{"formula": "monoclinic NaAs4O6Cl", "sg": "C2/m, monoclinic", "xc": "r²SCAN+rVV10", "net magnetic moment μ [Bohr magnetons per atom]": 0.00}
{"formula": "rhombohedral InYNa2O4", "sg": "R-3m, rhombohedral", "xc": "r²SCAN+rVV10", "mean atomic volume [Å^3/atom]": 12.9}
{"formula": "trigonal ZrIn2Cl6", "sg": "P-31m, trigonal", "xc": "r²SCAN+rVV10", "net magnetic moment μ [Bohr magnetons per atom]": 0.00}
{"formula": "orthorhombic ThSbTe2", "sg": "Cmcm, orthorhombic", "xc": "PBEsol", "density [g/cm^3]": 8.35, "DOS(E_F) [per eV per atom]": 0.27}
{"formula": "Mg5CuHg3", "sg": "I4mm", "xc": "r²SCAN", "calculated band-gap energy [eV]": 0.00}
{"formula": "orthorhombic CdNaP", "sg": "Pnma, orthorhombic", "xc": "r²SCAN", "net magnetic moment μ [Bohr magnetons per atom]": 0.00}
{"formula": "cubic Rb2SiF6", "sg": "Fm-3m, cubic", "measured": "density = 3.3383 g/cm³ (293 K)", "xc": "r²SCAN+rVV10", "density [g/cm^3]": 3.64, "E_hull (compound itself excluded from the hull) [meV per atom]": -83, "cohesive energy E_c [eV/atom]": 4.77}
{"formula": "tetragonal BaCs2H4", "sg": "P42/ncm, tetragonal", "xc": "DD-r²SCANH with spin-orbit coupling", "difference between the lowest direct and fundamental band gaps (E_dir − E_g) in DD-r2SCANH [eV]": 0.00}
{"formula": "chalcopyrite GaCuS2", "sg": "I-42d, tetragonal", "case": "temperature: 300", "xc": "r²SCAN", "max. principal κ_L (300 K, BTE, r2SCAN) [W/(m K)]": 12.00, "lattice contribution to the thermal conductivity at 300 K (directional average, single isotope per element, r2SCAN + BTE) [W/(m K)]": 11.14, "fractional four-phonon contribution to the inverse lifetime of heat-carrying phonons at 300 K from Boltzmann transport theory at the r2SCAN level [%]": 13, "κ-weighted median phonon MFP (r2SCAN, BTE, 300 K) [nm]": 218.3}
{"formula": "ThCuPO", "sg": "P4/nmm", "xc": "HSE06", "mean atomic volume [Å^3/atom]": 15.7}
{"formula": "wurtzite AlN", "sg": "P63mc", "measured": "exciton binding energy = 53 meV (wurtzite, polarization-resolved photoluminescence)", "xc": "the Bethe-Salpeter equation (on r²SCAN's bands)", "total oscillator strength of the first bright excitonic transition [per nm³]": 0.84, "BSE binding energy of the lowest singlet exciton [eV]": 0.219, "energy separation from S_1 to the first bright excitonic state [meV]": 0.000}
{"formula": "tetragonal InKO2", "sg": "I-42d, tetragonal", "xc": "r²SCAN", "density [g/cm^3]": 4.32, "E_hull (compound itself excluded from the hull) [meV per atom]": 107, "cohesive energy E_c [eV/atom]": 3.94}
{"formula": "monoclinic LiF2", "sg": "C2/m, monoclinic", "xc": "HSE06, on the structure from r²SCAN+rVV10", "high-frequency dielectric constant (HSE06)": 2.05}
{"formula": "cubic PbAgLi2", "sg": "F-43m, cubic", "xc": "r²SCAN", "calculated band-gap energy [eV]": 0.00}
{"formula": "orthorhombic MgCaSi", "sg": "Pnma, orthorhombic", "case": "temperature: 300", "xc": "Boltzmann equation in PET-MAD, on a structure that the potential relaxed and DFT didn't", "isotropic average of the lattice thermal conductivity κ_l at 300 K from MLP-based BTE calculations [W/(m K)]": 5.43, "largest principal value of the lattice thermal conductivity tensor at 300 K (machine learning interatomic potential, phonon BTE) [W/(m K)]": 5.80, "lowest directional lattice thermal conductivity at 300 K from the Boltzmann transport equation with a machine-learning interatomic potential [W/(m K)]": 5.06, "lattice thermal conductivity anisotropy ratio κ_max/κ_min at 300 K (BTE, machine-learned potential)": 1.15, "mean phonon thermal conductivity κ_ph at 300 K for isotopically pure material (Boltzmann transport, machine-learned force field) [W/(m K)]": 5.61, "MLIP-BTE average phonon linewidth normalized by frequency at 300 K [%]": 1.0}
{"formula": "orthorhombic SnMoTa", "sg": "Pnma, orthorhombic", "case": "element: Sn", "xc": "a learned potential, harmonic, on a structure that the potential relaxed and DFT didn't", "minimum optical mode frequency at Γ from a machine-learning force field (MLFF, imaginary modes negative) [cm^-1]": 54, "highest zone-centre mode wavenumber from an ML force field neglecting LO/TO splitting [cm^-1]": 217, "lowest vibrational wavenumber among modes that double the unit cell (machine-learned force field, negative when imaginary) [cm^-1]": 37, "MLIP minimum phonon frequency ω_min (negative if imaginary, otherwise 0) [cm^-1]": 0, "MLIP maximum phonon frequency [cm^-1]": 220, "first moment of the normalised phonon DOS from a machine-learned potential [cm^-1]": 143}